First-principles data

1. P_Nb in NbSi₂(101̄2) (Si-terminated, site depth 1.2 Å), P relaxes off the site: RPBE on rescaled rev-vdW-DF2 geometries (remark: the same calculation in rev-vdW-DF2 missed its lab check on pure metals) energy change on replacing one niobium atom with phosphorus drawn from gaseous PH₃ less 3/2 H₂, the removed atom going to solid niobium 2.06 eV
2. pre-reaction complex of the gas-phase protolysis Zn(C₂H₅)₂ + N₂H₄ → Zn(NH₂NH)(C₂H₅) + C₂H₆, singlet: r2SCAN-D4//ωB97X-D3(BJ) (remark: not checked against measurements) H(298 K) − ΣH(free reactants, 298 K) -44.5 kJ mol⁻¹
3. a-InGaZnO (In:Ga:Zn = 4:1:1), O atom (bonded to 3 In and 1 Ga at 1.89 to 2.23 Å), defect-free, quenched sample 3: r2SCAN meta-GGA (remark: such values missed their lab check; a learned potential made the glass) ¹⁷O C_Q -1.92 MHz, EFG asymmetry parameter η 0.74
4. beta-Ga₂O₃ in #12, diffusion of interstitial silver, path: the lowest for long-range travel along one line, charge +1: HSE06 hybrid DFT (remark: not checked against measurements) lowest eigenvalue of the saddle-point elastic dipole tensor relative to the orientation-averaged ground state (positive for lattice expansion) -1.8 eV, ΔP_2 (ΔP_1 ≤ ΔP_2 ≤ ΔP_3), principal values of the saddle-point elastic dipole minus the orientation-averaged ground-state dipole, positive = expansive 0.2 eV, largest eigenvalue of ΔP_ij = P_ij(saddle) − ⟨P_ij(ground state)⟩ averaged over orientations (positive for lattice expansion) 0.3 eV
5. GaInZnO₄ in #160, Rh_Ga, with the pure elements as reservoirs: HSE06 hybrid DFT (remark: a hybrid suits this metal reservoir poorly; not checked against measurements) formation energy ΔE_f with the Fermi level at the center of the bandgap 4.30 eV, thermodynamically stable charge state at E_F = E_VBM + E_g/2 0.00 e, defect formation energy at the valence band maximum (q = +2) 3.10 eV, defect formation energy at the valence band maximum (q = +1) 3.25 eV, defect formation energy at the valence band maximum (q = 0) 4.30 eV, defect formation energy at the valence band maximum (q = -1) 7.10 eV
6. a-SiO₂ terminated by OH at an areal density of 4.1 nm⁻², band of the C-H stretch of CH bonded to two C and Hf (5 modes per cell) at the reacting site before the step O-H* + O-Hf(C5H5)(NMe2)2* → (O)2Hf(C5H5)(NMe2)* + HNMe2 (earlier: HfCp(NMe2)3 binds at O-H and loses NMe2 as HNMe2), 1.5 nm² cell: DFT (PBEsol) (remark: such values missed their lab check in r2SCAN+rVV10; one small patch, and a learned potential made the glass) intensity-weighted band centre (harmonic) 3151 1/cm
7. hydrolysis of the Si–O bond of Si(OSiH₃)₂(CH₃)-OSiH₃ (a low-k organosilicate cluster model) in aqueous solution, 3 further explicit waters, in pure water, associative path: ωB97M-V/SMD//B3LYP-D4 (remark: this method missed its lab check) reactant complex (RC) electronic energy relative to infinitely separated reactants -25.1 kJ mol⁻¹, E_elec rel. to isolated reactants (TS1, Si-O formation, 2 × H transfer) 55.0 kJ mol⁻¹, ΔE_el (separated reactants → INT1 adduct) 46.1 kJ mol⁻¹, E_el(TS2, H transfer) − E_el(separated reactants) 48.2 kJ mol⁻¹, ΔE_elec of INT2 (adduct) vs. separated reactants 37.7 kJ mol⁻¹, electronic energy of the third transition state relative to the separated reactants (Si-O breaks and 3 H transfers) 58.6 kJ/mol
8. Si in Fd-3m, cleavage through a sheet of As on Si sites in the (100) plane, 1.69 As per nm² or 1 per 4 primitive cells of the plane, neutral cell, cut between atomic planes 1.36 Å apart: HSE06 on r2SCAN geometries (remark: not checked against measurements) segregation energy per As atom from the bulk to the relaxed fracture surface (negative for an embrittler) -1.71 eV, relative change in relaxed cleavage energy compared with the pristine crystal -16.2 %, relaxed cleavage energy (sum over both faces) 2.41 J/m2